Simulation summary

r2SCAN+rVV10 gives the band of the Mo-O stretch of O bonded to Mo and W (mixed with the W-O stretch of O bonded to Mo and W; one mode per cell) at the reacting site after the step MoO2Cl2 → MoOCl2* + O* on pristine W(110) (cell area 1.1 nm²) (remark: not checked against measurements; the product may have lower forms) an IR intensity per cell with the field normal to the surface of 6.7 km/mol.

DFT (PBEsol) gives the band of the C-H stretch of CH2 bonded to three Ru (the higher in wavenumber of 2 such; one mode per cell) at the reacting site after the step Me* → CH2* + H* (earlier: Me is adsorbed alone) on pristine Ru(0001) (cell area 1.0 nm²) (remark: not checked against measurements; the product may have lower forms) an IR intensity per cell with the field normal to the surface of 2.2 km/mol.

rev-vdW-DF2 gives the band of the antisymmetric C-H stretch of CH2 bonded to C and N (the lower in wavenumber of 2 such; one mode per cell) at the reacting site before the step (O)2Hf(NEtMe)2* + H2O → (O)2Hf(NEtMe)(OH)* + HNEtMe (earlier: Hf(NEtMe)4 binds at O-H and loses NEtMe as HNEtMe, then the grafted group loses NEtMe as HNEtMe to another O-H) on amorphous SiO2 with 4.1 OH per nm² (1.5 nm² cell) (remark: not checked against measurements; one small patch, and a learned potential made the glass) an IR intensity per cell with the field normal to the surface of 0.2 km/mol.

DFT (PBEsol) gives the band of the symmetric W-F stretch of F bonded to W (one mode per cell) at the reacting site after the step O-H* + WF6 → O-WF5* + HF on HfO2(-111) (monoclinic, hydroxylated, terminal OH 2.3/nm², bridging OH 2.3/nm²) (cell area 1.3 nm²) (remark: not checked against measurements; other bonds also changed, which the equation doesn't show; the product may have lower forms) an IR intensity per cell with the field normal to the surface of 55 km/mol.

DFT (PBEsol) gives the band of the symmetric Si-Cl stretch of Cl bonded to Si (mixed with the Si-Si stretch of SiH bonded to two Cl and Si; one mode per cell) at the reacting site after the step SiHCl3(g) → SiHCl2* + Cl* (at two neighbouring top atoms (bare Si and bare Si)) on Si(111) covered with hydrogen except at the reacting site (cell area 1.2 nm²) (remark: not checked against measurements; the product may have lower forms; rough, from few k-points) an IR intensity per cell summed over both in-plane directions of 19 km/mol.

r2SCAN+rVV10 predicts that the band of the rock of NH2 bonded to Si (mixed with the motion of the slab's own bonds; Si-N stretch of NH2 bonded to Si; the higher in wavenumber of 2 such; 5 modes per cell) at the reacting site before the step N-MoF5* + N2H4 → N-MoF4(NHNH2)* + HF (earlier: MoF6 binds at N-H and loses F as HF; one surface proton had also moved) on β-Si3N4(0001) functionalized with NH2 at 6.0/nm² and NH at 6.0/nm² (cell area 1.5 nm²) (remark: not checked against measurements) has an IR intensity per cell with the field normal to the surface of 35 km/mol.

r2SCAN+rVV10 predicts that the band of the rock of CH3 bonded to Al (the lower in wavenumber of 2 such; one mode per cell) at the reacting site after the step AlMe2(OiPr) → AlMe(OiPr)* + Me* on pristine Mo(110) (cell area 1.1 nm²) (remark: not checked against measurements; the product may have lower forms) has an IR intensity per cell with the field normal to the surface of 0.1 km/mol.

DFT (PBEsol) predicts that the band of the antisymmetric C-H stretch of CH3 bonded to Si (mixed with the antisymmetric C-H stretch of CH3 bonded to N; 4 modes per cell) at the reacting site after the step SiMe2(NMe2)2 → SiMe2(NMe2)* + NMe2* on bare α-Al2O3(0001) (1.4 nm² cell) (remark: not checked against measurements; other bonds also changed, which the equation doesn't show; the product may have lower forms; rough, from few k-points) has an IR intensity per cell summed over both in-plane directions of 110 km/mol.